mBEEF predicts that Fe5VS8 [Pm] (under 5 GPa) has a density of states within about 0.4 eV of the Fermi energy of 0.559 states/eV per atom. PBEsol predicts that Ca2Pt2Zn [Immm] has a density of states within about 0.2 eV of the Fermi energy of 0.408 states/eV per atom, a Hill shear modulus of 37.84 GPa, an E_Hill of 99.40 GPa, a Poisson's ratio (Hill) of 0.314, a longitudinal wave speed c_L in a polycrystal of 3.999 km s⁻¹ and a polycrystalline shear wave velocity of 2.084 km s⁻¹. PBEsol predicts that MoSrS4 [I41/amd] has a calculated minimum direct band gap of 0.987 eV. r2SCAN gives Mg2HfZrN4 [P2/m] a calculated minimum direct band gap of 1.499 eV. DD-RSH-CAM gives Al4AgCu3O8 [R-3m] a calculated minimum direct band gap of 4.222 eV. PBEsol+D3(BJ) gives CsH3Cd2S2O10 [C2/m] a calculated energy band gap of 3.24 eV. PBEsol predicts that Fe3Re13 [Amm2] (using the Mn13Fe3 cell parameters) (remark: doubtful) has a density of states within about 0.4 eV of the Fermi energy of 0.739 states/eV per atom. WC gives Ta2MgBa3S9 [P-3m1] (remark: doubtful: the gap is so narrow that the bands may be inverted) a directional harmonic mean hole mass ⟨1/m_h*⟩⁻¹ of 0.545 m0.